Calculated properties

| Crystal | Symmetry | Case | Functional | Remark | Result | experiment |
|---|---|---|---|---|---|---|
| YScN2 (110) surface | I41/amd | 6.6 Å film | DFT-r2SCAN | - | electron affinity 1.7 eV | - |
| CaLaSi2 (001) surface | Cmcm | 9.8 Å film | r²SCAN+D3(BJ) | - | calculated band gap 0.0 eV | - |
| FeB (001) surface | Pnma | 7.9 Å film | WC | - | work function 4.8 eV | FeB (Pnma): work function 3.6 eV |
| InGa5P4As2 | Cm | neutral As(P) (site 3 of 4), 36-atom cell, from the pure elements | DFT (LDA) | doubtful: it includes the strain energy of another functional's geometry | formation energy 0.1 eV | - |
| Nb6IrNi | Pm-3 | Au(Ir), 1 in 4 | DFT (LDA) | - | density of states within about 0.4 eV of the Fermi level 0.995 states/eV per atom | - |
| PtPd3Se8 | C2/m | - | DFT-r2SCAN | - | density of states within about 0.4 eV of the Fermi level 0.341 states/eV per atom | - |
| Ag4ZnIn2 | C2/m | - | MACE-MPA-0 (machine-learned potential) | without LO-TO splitting | highest zone-center phonon frequency 175 cm-1 | - |
| LaPdPb (10-10) surface | P-62m | 13.4 Å film | DFT-r2SCAN | - | calculated band gap 0.0 eV | - |